Computed values

Task: estimate the r2SCAN+D3(BJ) result for the (101̄0) facet of Sr₂MgS₃ in #164 (3.5 Å thin film).
Answer: ionization potential 3.72 eV

Q: What does r2SCAN+SOC give for substitutional tin on the niobium site (Sn_Nb) (site 1 of 2) in Nb₂WMo₄ in #160 (1 of 8 replaced)?
A: The substitution energy is 1.01 eV.

Q: What does r2SCAN+D3(BJ)-ATM give for Nb substituting for Ta in HfTaSe in P4/nmm (1 in 8)?
A: The substitution energy is -0.08 eV.

Task: estimate the PBEsol result for Ti3Ni4Si4 in Immm.
Answer: formation energy -0.85 eV/atom

Task: estimate the r²SCAN result for a neutral Te vacancy (site 2 of 2) in Rh2Te in P31m (27-atom cell).
Answer: density of states within about 0.4 eV of the Fermi level 0.795 states/eV per atom

Task: estimate the PBEsol result for a neutral sulfur vacancy (V_S) (site 1 of 2) in KAuHgS₂ in #2 (periodic cell with 30 atoms).
Answer: mean outward shift of the defect site's first shell of neighbours -0.356 Å and largest shift of a host atom 0.769 Å

Task: estimate the PBEsol result for the (010) facet of Pb₂FeBiO₆ in #12 (11.3 Å thin film) (remark: not the ground state).
Answer: electron affinity 5.04 eV

Task: estimate the HSE06 result for a 2D sheet of germanium monosulfide (GeS) (remark: doubtful).
Answer: ionization potential 7.08 eV

Task: estimate the PBEsol result for Sc4Ti4Si3Ge in I4mm.
Answer: density of states within about 0.4 eV of the Fermi level 0.916 states/eV per atom and energy of mixing from ScTiSi and ScTiGe in the P4/nmm structure -0.140 meV/atom

Task: estimate the LDA result for BaPb₂Nb₂O₈ in #160 (remark: doubtful: it includes the strain energy of another functional's geometry).
Answer: formation energy -2.49 eV/atom

Task: estimate the HSE06 result for Hg substituting for Al (site 6 of 9) in Pt4Cu2Al9 in P3m1 (1 in 27).
Answer: density of states within about 0.4 eV of the Fermi level 0.163 states/eV per atom

Task: estimate the r2SCAN+D3(BJ)-ATM result for BaBi₄O₆Br₂ in #139 (remark: doubtful).
Answer: density of states within about 0.4 eV of the Fermi level 0.137 states/eV per atom

Q: What does HISS give for a sheet of In4Ga2Te3Se3 in Cm (1 layer)?
A: The computed smallest direct gap is 2.153 eV.

Task: estimate the HSE06 result for substitutional aluminum on the germanium site (Al_Ge) (site 3 of 3) in SnGe₅Te₆ in #6 (1 of 10 replaced) (remark: doubtful: it includes the strain energy of another functional's geometry).
Answer: substitution energy -0.17 eV

Q: What does r²SCAN give for a neutral ruthenium vacancy (V_Ru) in RuFe₂Ga in #216 (32 atoms per supercell, pure elements as reference)?
A: The formation energy is 1.38 eV.

Q: What does HISS give for Mo substituting for W (site 1 of 3) in NbW3Se6Te2 in Pm (1 in 6)?
A: The density of states within about 0.4 eV of the Fermi level is 0.176 states/eV per atom.

Q: What does r²SCAN give for YInIr₂O₇ in #74?
A: The bulk modulus is 218 GPa.

Q: What does HISS give for substitutional gold on the gallium site (Au_Ga) (5-fold site) in La₂Cu₄Ga₃Sn in #21 (1 of 9 replaced)?
A: The density of states within about 0.4 eV of the Fermi level is 0.394 states/eV per atom.

Task: estimate the r²SCAN result for Fe₆BSi₂ in #189.
Answer: volume 10.7 Å³/atom

Q: What does PBEsol give for Cd substituting for Ag in Au3Ag2Bi3 in P63/mcm (1 in 8)?
A: The density of states within about 0.4 eV of the Fermi level is 0.368 states/eV per atom.

Task: estimate the LDA result for MgAu₂Sn in #123.
Answer: density of states within about 0.4 eV of the Fermi level 0.334 states/eV per atom

Task: estimate the HSE12s result for the (100) surface of BaPt2Zn2 in I4/mmm (4.3 Å film).
Answer: computed band gap 0.00 eV

Q: What does LDA give for Cl substituting for S (2-fold site) in InAlS2 in C2/m (1 in 16) (remark: doubtful: it includes the strain energy of another functional's geometry)?
A: The substitution energy is -0.39 eV.

Q: What does PBEsol give for HfTiMnRh in P4mm?
A: The computed band gap is 0.00 eV.